First-principles data

At the r²SCAN+rVV10 level, FrNa2PS4 (I-42m) shows an enthalpy of formation of -1.07 eV per atom.
According to r2SCAN, Zr2BiAs (R3m) has an enthalpy of formation of -0.92 eV per atom.
At the r²SCAN+rVV10 level, SrEuAsBr (R3m) shows an enthalpy of formation of -1.83 eV per atom.
According to r2SCAN, La2Rh4InSb3 (P-4m2) has an enthalpy of formation of -0.91 eV per atom.
According to r2SCAN, TlNbV2O8 (Pnma) has an enthalpy of formation of -2.48 eV per atom.
At the r2SCAN level, Ti4MoAu3 (P4/mmm) shows an enthalpy of formation of -0.37 eV per atom.
According to r2SCAN, SrRhAs2 (Imm2) has an enthalpy of formation of -0.90 eV per atom.
According to r2SCAN, Sr3CaNp2N6 (C2/m) has an enthalpy of formation of -1.32 eV per atom.